First-principles data

r²SCAN run on Al (Fm-3m), pair of hydrogen and nitrogen interstitials, 108-site supercell (remark: not checked against measurements) finished: maximum binding energy among the configurations examined (attraction positive) = 0.176 eV
r2SCAN+rVV10 run on 1H-WSe2 monolayer, free-standing, with one top-side Se point vacancy and one Ru atom (remark: this method missed its lab check) finished: maximum binding energy over all sites, relative to the free atom (positive = bound) = 4.98 eV, saddle-point energy for permeation relative to the free atom = -1.27 eV, formation energy at the most stable site, referenced to bulk Ru = 1.69 eV, saddle-point energy for Ru permeation through the sheet, relative to bulk Ru = 5.40 eV, most favorable site energy, adatom on the perfect sheet as reference = -2.80 eV, energy relative to an adatom on the pristine sheet at the transition state for passing through = 0.91 eV
rev-vdW-DF2 on r2SCAN+rVV10 geometries run on single Mn atom on free-standing graphene with a six-atom vacancy (one ring removed) whose 6 edge atoms are substituted by N (remark: the same calculation in r2SCAN+rVV10 missed its lab check) finished: maximum binding energy over all sites, relative to the free atom (positive = bound) = 4.25 eV, most favorable site energy, adatom on the perfect sheet as reference = -4.05 eV
r²SCAN run on Cu (Fm-3m), Ag_Cu + N_i defect complex, 108-site supercell, 3.06 Å apart, sharing 3 host neighbours, N beside 6 Cu (remark: not checked against measurements) finished: pair binding energy (positive when binding is favorable) = 0.099 eV
HSE06+rVV10 on r2SCAN+rVV10 geometries run on one aluminum atom on an unsupported GaSe monolayer with one selenium vacancy on the upper side (remark: the same calculation in r2SCAN+rVV10 missed its lab check; a lower state that displaces an atom of the sheet isn't counted) finished: maximum binding energy over all sites, relative to the free atom (positive = bound) = 2.90 eV, most favorable site energy, adatom on the perfect sheet as reference = -2.04 eV
RPBE on r2SCAN+rVV10 geometries run on Bi adatom on free-standing graphene with a divacancy (remark: the same calculation in r2SCAN+rVV10 missed its lab check) finished: maximum binding energy over all sites, relative to the free atom (positive = bound) = 1.89 eV, saddle-point energy for permeation relative to the free atom = 0.81 eV, most favorable site energy, adatom on the perfect sheet as reference = -2.01 eV, energy relative to an adatom on the pristine sheet at the transition state for passing through = 0.70 eV
rev-vdW-DF2 on r2SCAN+rVV10 geometries run on isolated Cu atom on substrate-free 1T-HfS2 single layer with a cross-layer S vacancy pair on nearest-neighbour top and bottom sites (remark: the same calculation in r2SCAN+rVV10 missed its lab check) finished: maximum binding energy over all sites, relative to the free atom (positive = bound) = 3.42 eV, saddle-point energy for permeation relative to the free atom = -2.61 eV, most favorable site energy, adatom on the perfect sheet as reference = -0.88 eV, energy relative to an adatom on the pristine sheet at the transition state for passing through = -0.08 eV
r2SCAN+rVV10 run on one In atom on free-standing pristine monolayer 1T-PtSe2 (remark: this method missed its lab check; may not be converged) finished: maximum binding energy over all sites, relative to the free atom (positive = bound) = 1.97 eV, saddle-point energy for permeation relative to the free atom = 0.04 eV, formation energy at the most stable site, referenced to bulk In = 0.67 eV, saddle-point energy for In permeation through the sheet, relative to bulk In = 2.68 eV